According to HSEsol, CsCu2Cl3 (space group #63) (cell parameters taken from CsCu2Br3) has a calculated smallest direct gap of 3.489 eV.
At the PBE+D3(BJ) level, HfPtS2Se2 (space group P2/m) shows a lowest optical phonon at the zone centre (negative if imaginary) of -89.63 cm⁻¹.
At the mBJ level, SrPbHf2O6 (space group #125) shows a hole mass (harmonic mean over directions) of 1.335 m_e.
According to r2SCAN meta-GGA, TaNbCo3Cu3 (space group #187) (+2.4% (11-20) biaxial strain) has a density of states within about 0.2 eV of the Fermi level of 0.754 states/eV per atom, an energy relative to the unstrained cell of 15.13 meV/atom and a mean in-plane stress, positive in tension of 8.115 GPa.
At the PBE+D3(BJ) level, ordered WSnS1.5Se2.5 (space group #156) shows a density of 7.172 g/cm³, a mean distance to the nearest neighbour of 2.576 Å, a lattice constant a of 3.442 Å, a lattice constant c of 24.73 Å and a mean distance from the Sn site to its 6 nearest neighbours of 2.636 Å.
According to revTPSS, hafnium germanate (space group #113) (+1.2% (001) biaxial strain) has a hole mass (harmonic mean over directions) of 1.887 m_e, an energy relative to the unstrained cell of 3.199 meV/atom and a mean in-plane stress, positive in tension of 4.108 GPa.
At the PW91 level, Ru2FeNi (space group #12) (+1.2% (001) biaxial strain) shows a density of states within about 0.2 eV of the Fermi level of 1.146 states/eV per atom, a mean Fermi velocity of 3.571 10⁵ m/s, a spin polarisation near the Fermi level of -5.04 % and a largest spin moment on one atom of 2.406 μB.
At the DFT (PBEsol) level, BaSrMg4Bi4 (space group P-3m1) (-1.2% uniaxial strain along [1-100]) shows a hole mass (harmonic mean over directions) of 0.080 m_e.
At the DFT (PBEsol) level, tin monosulfide (space group #216) shows an energy of formation of -0.1 eV/atom. Experiment gives SnS (Pnma) a formation enthalpy of -100.42 kJ/mol (298 K).
According to DFT (PBEsol), ordered Si0.5Ge0.5 (space group #156) (-3% (11-20) biaxial strain) has a strain normal to the (11-20) plane of 2.025 %.
At the DFT (PBEsol) level, wurtzite aluminum arsenide ([0001]–[11-20] shear strain: +1.5%) shows a lowest optical phonon at the zone centre (negative if imaginary) of 67.03 cm⁻¹ and a mean electronic relative permittivity of 9.588. Experiment gives unstrained AlAs (F-43m) an electronic permittivity of 8.16 (300 K).
According to DFT (PBE), HgSiN2 (space group #156) (at p = 10 GPa) has a volume of 12 Å³/atom.
At the AM05 level, ordered Sc0.5Al0.5N (space group #166) (uniaxial [11-20] strain of +3%) shows a hole mass (harmonic mean over directions) of 0.472 m_e, an energy relative to the unstrained cell of 10.24 meV/atom and a uniaxial stress, positive in tension of 10.97 GPa.
At the DFT (PBEsol) level, ordered Ga0.5Al0.5Sb (space group #10) shows a mean distance from the Sb site to its 4 nearest neighbours of 2.713 Å.
At the DFT (PBE) level, CaAl2Si2-type BaMg2As2 shows a bulk modulus of 45 GPa.
According to PET-OMAD-S (machine-learned potential), ZnTe5 (space group #53) has an energy of formation of 0.1 eV/atom.
At the DFT (PBEsol) level, Ba3HfSn2O9 (space group #123) (cell parameters taken from Sr3HfSn2O9) shows a mean electron mass of 0.28 m_e.
At the SevenNet-0 (machine-learned potential) level, ZrSn3S7Te (space group #160) shows a lowest optical phonon at the zone centre (negative if imaginary) of 39.53 cm⁻¹.
According to r2SCAN meta-GGA, zirconium nitride (space group #194) (cell parameters taken from TaN) has a density of states within about 0.2 eV of the Fermi level of 0.437 states/eV per atom, a mean Fermi velocity of 5.601 10⁵ m/s, a shear modulus (Hill average) of 163.9 GPa, a Young's modulus (Hill average) of 433.7 GPa, an elastic constant C11 of 628.5 GPa and an elastic constant C12 of 294.1 GPa. In the lab, unstrained ZrN (NaCl type, Fm-3m) shows a shear modulus of 159 GPa. In the lab, unstrained ZrN (fcc, Fm-3m) shows a Young's modulus of 510 GPa.
According to TPSS, ordered CrP0.5As0.5 (space group #31) (uniaxial [010] strain of +2%) has a net moment of 0.5 μB/atom.
According to DFT (PBE), Cs2AuCl4 (space group #139) has a density of states within about 0.2 eV of the Fermi level of 0.373 states/eV per atom.
At the SevenNet-l3i5 (machine-learned potential) level, ordered HfGe0.5Si0.5O4 (space group #35) shows a lowest optical phonon at the zone centre (negative if imaginary) of 108.7 cm⁻¹.
At the r2SCAN meta-GGA level, HfNb3O8 (space group #47) (+1.6% (001) biaxial strain) shows a longest distance from Hf to its first shell of neighbours of 2.078 Å and a strain normal to the (001) plane of -0.812 %.
At the PBE+D3(BJ) level, In5Al2N7 (space group #5) shows a calculated band gap of 0.6 eV.